Calculated properties

low-cristobalite SiO₂(101) carrying 4.9 single silanol (≡Si–OH) sites per nm², etch step (*O)2SiF2 + HCl(g) + NH3(g) → (*O)SiClF2 + *OH + NH3(g) (HCl breaking the Si-O back bond, with NH3 as the proton's relay; once the site has reacted with 1 HF), in-plane cell area of 1.63 nm² by r2SCAN+rVV10 (remark: this method missed its lab check on barriers; a higher saddle may lie on the way; the saddle covers only a later part of the step; the saddle covers only part of the step) → reverse activation barrier with respect to the adsorbed final state 0.06 eV
amorphous InGaZnO_x (In/Ga/Zn molar ratio 3/2/1), O atom (bonded to 3 In and 1 Zn; 2.85 Å from the defect) at an O vacancy (charge +2; the missing O was bonded to 1 In, 1 Ga and 1 Zn; nearest metals In at 2.2 Å, Ga at 2.5 Å, Zn at 2.7 Å, Zn at 2.7 Å and In at 3.5 Å) by DFT-r2SCAN (remark: not checked against measurements; a learned potential made the glass; without the cell's charged background, about 0.2 eV higher per unit of positive charge; with the core hole its sign may differ) → initial-state O 1s core-level binding energy shift relative to the O average in the defect-free film -0.11 eV, defect-induced initial-state shift in the O 1s binding energy of the same atom 0.21 eV
nonpolar orthorhombic Pbcn polymorph of HfO₂ at an Nd cation fraction of 6.25% and a compensating O-vacancy site fraction of 1.56%, in-plane lattice fixed to the polar phase's (111) plane at +2% biaxial strain, most stable orientation of this phase, one Hf₃₀Nd₂O₆₃ special quasirandom structure by HSE06 on r2SCAN+rVV10 geometries (remark: not checked against measurements; 4f levels left out) → calculated band gap (counting any defect levels) 5.02 eV
B/Cu(110), boron coverage of 1.8 nm⁻², most stable position by rev-vdW-DF2 → maximum host-atom displacement Δr_max 0.26 Å, host-lattice strain energy 0.32 eV
Si (elemental silicon), In_{Si}-Niᵢ associate, charge 0, spin 1/2, about Cs symmetry, nucleus: Si with 4 Si at 2.33 to 2.36 Å, 4.47 Å from the atom with the most spin, mean of 2 alike by DFT-HSE06 (remark: the isotropic part lacks core polarization) → ²⁹Si Fermi contact term -18.6 MHz, b(²⁹Si) (A∥ = a + 2b) -3.06 MHz
Ir (iridium) [Fm-3m], randomly distributed substitutional Mo on Ir sites, 12.0 for every 100 atomic sites of the perfect crystal by r2SCAN on PBEsol geometries → density of states at the Fermi level 0.79 states/(eV atom)
SiH₃SiH₂SiH₂ on Si-terminated tetragonal MoSi₂(112) with 1.8 C₆H₆ nm⁻² preadsorbed, A = 1.65 nm² by rev-vdW-DF2 (remark: this method missed its lab check on clean surfaces; an adsorbed state may be short-lived; the clean surface's cell may differ in width) → coverage-induced change in adsorption energy from the clean surface (positive if weaker) 0.18 eV
amorphous InGaZnO_x (In/Ga/Zn molar ratio 1/4/1), In atom (neighbours O at 2.12, 2.12, 2.50, 2.58 and 2.65 Å; H at 2.02 Å; nearest metal Ga at 3.03 Å; 1.86 Å from the defect) with the most spin in its sphere at an O vacancy holding one H (charge 0; as H on metal; the missing O was bonded to 1 In, 1 Ga and 1 Zn; nearest metals In at 1.9 Å, Ga at 1.9 Å, Zn at 2.3 Å, Ga at 3.5 Å and Ga at 3.7 Å) by HSE06 on r2SCAN geometries (remark: a learned potential made the glass; it may ionize in a larger cell; this form is never the stable one in HSE06) → spin-up minus spin-down s-electron count in the atomic PAW sphere 0.217 electrons, p component of the local spin magnetization in the PAW sphere 0.035 electrons, d component of the site-projected spin magnetisation (PAW sphere) -0.001 electrons
a-HfO₂/a-In₃GaZn₂O₈ stack, Hf atom (bonded to 6 O at 1.98 to 2.28 Å; 3.0 Å from the defect's centre; 1.7 Å into the amorphous HfO2 from the interface) at N on O's site with added H (charge +6; 1.2 Å into the amorphous In3GaZn2O8 from the interface) in a stack by HSE06 ΔSCF (remark: atoms' shifts narrowly missed their lab check; one small model of the interface; includes a wider rearrangement of the stack; atoms move off their sites; the frozen core made Hf's shifts 21% too large in test molecules) → Hf 4f CLS vs. mean BE inside defect-free a-HfO₂ 1.23 eV
GaAs (gallium(III) arsenide), Taᵢ, μ_tot(q = +2) = 3 μB, μ_tot(q = +1) = 2 μB by DFT-r2SCAN (remark: from an extrapolated curve; such barriers missed their lab check, and real ones can be far lower) → classical activation energy for electron capture at charge +2, from the CC diagram 0.03 eV
c-boron nitride, boron-vacancy-assisted migration of boron-site titanium, path: the lowest for long-range travel, charge -2 by DFT-r2SCAN (remark: not checked against measurements) → E_m 4.93 eV, pressure derivative of the migration barrier, dE_m/dP 1.1 Å^3, dE_m/dε for in-plane biaxial strain, (001) plane (ε > 0 in tension, min. over orientations) -161 meV/%, highest slope of migration energy vs. tensile biaxial strain in the (001) plane among hop orientations 174 meV/%, minimum strain derivative of the migration barrier over orientations, uniaxial stress along [110] (tensile strain positive) -198 meV/%, maximum strain derivative of the migration barrier over orientations, uniaxial stress along [110] (tensile strain positive) 187 meV/%
indium interstitial close to the amorphous Al₂O₃/amorphous InGaZn₄O₇ interface, 4.6 Å into the amorphous Al2O3 from interface 1, bonded to 5 O at charge +3, bonded to 1 Al + 3 O at charge +1 by DFT-HSE06 (remark: one site in one model; a metastable level; not converged with the cell's size; this method missed its lab check) → (+2/+1) charge transition level above the a-InGaZn₄O₇ VBM 2.14 eV, E_CBM(a-InGaZn₄O₇) − ε(+2/+1) 0.33 eV, (+2/+1) charge transition level above the a-Al₂O₃ VBM 2.25 eV, E_CBM(a-Al₂O₃) − ε(+2/+1) 3.18 eV
amorphous InGaZnO_x (In/Ga/Zn molar ratio 4/2/3), metal with a share of the trapped electrons at interstitial H (charge -1; with two electrons trapped on metals) by HSE06 on r2SCAN geometries (remark: such values missed their lab check, which had only other elements; a learned potential made the glass; most sites may ionize in a larger cell; some sites include a lasting rearrangement of the glass; most sites are probably less stable than at charge +1) → mean absolute nuclear quadrupole coupling constant C_Q of indium-115 across 30 sites where that atom is indium 280 MHz, smallest absolute ¹¹⁵In quadrupole coupling constant C_Q among 30 sites where the atom is In 82 MHz, max abs(C_Q) for ¹¹⁵In over 30 sites where that atom is In 444 MHz, SD (1σ) of abs(C_Q) for ¹¹⁵In over 30 In sites 99 MHz, ¹¹⁵In C_Q magnitude (mean of the 9 sites with 3 O neighbors) 346 MHz, ¹¹⁵In C_Q magnitude (mean of the 16 sites with 4 O neighbors) 284 MHz
slab model of the monoclinic Hf₀.₅Zr₀.₅O₂ (-111) surface (P21/c, free-standing, 6 cation layers), Hf and Zr in alternate planes, with 2 H2O taken up on each face, doped with 2 N for O and 1 O vacancy per 44 Å² cell, dopants in the middle layers by r2SCAN+rVV10 (remark: not checked against measurements; sensitive to the arrangement of H) → dopant-induced mean bond-vector change of cation layer 1 (layers counted from the face with the higher vacuum level prior to doping) 0.06 Å, dopant-induced mean bond-vector change of cation layer 2 (layers counted from the face with the higher vacuum level prior to doping) 0.14 Å, dopant-induced mean bond-vector change of cation layer 3 (layers counted from the face with the higher vacuum level prior to doping) 0.43 Å, dopant-induced mean bond-vector change of cation layer 4 (layers counted from the face with the higher vacuum level prior to doping) 0.03 Å, dopant-induced mean bond-vector change of cation layer 5 (layers counted from the face with the higher vacuum level prior to doping) 0.01 Å, dopant-induced mean bond-vector change of cation layer 6 (layers counted from the face with the higher vacuum level prior to doping) 0.01 Å
Mo(CH₃NCH₂)* → Mo* + CH₃NCH₂* (Mo₃Si(110), Si-terminated, precovered with 17.7 Si nm⁻²), A = 1.35 nm² by optB88-vdW//rev-vdW-DF2 (remark: the same calculation in rev-vdW-DF2 missed its lab check on clean surfaces' barriers; the surface itself rearranges; the barrier may be too high, as the path starts above the reactants' lowest state; the search may have missed a lower arrangement of the layer; only an estimate, as no saddle converged) → activation energy from the adsorbed reactant 1.63 eV
amorphous phase of InGaZnO₄ (3 K/ps quench), H atom (neighbours Ga at 1.61 Å (which has 3 O), In at 2.02 Å (4 O); nearest O at 2.40 and 2.51 Å) at an O vacancy with one H 4.1 Å away (charge 0; as H on metal; the missing O was bonded to 1 In, 1 Ga and 1 Zn; the metals nearest to the vacant site are In at 2.2 Å, Zn at 2.3 Å, In at 2.5 Å, Zn at 2.5 Å and Zn at 3.2 Å) by LAK on r2SCAN geometries (remark: not checked against measurements; a learned potential made the glass; the structure isn't a minimum in HSE06; it may ionize in a larger cell; this form is never the stable one in HSE06) → ¹H isotropic hyperfine parameter a 11.5 MHz, ¹H hyperfine interaction along the principal axis of weakest coupling 10.3 MHz, principal hyperfine parameter A_ii of ¹H (second largest in magnitude) 10.8 MHz, principal hyperfine parameter A_ii of ¹H (largest in magnitude) 13.3 MHz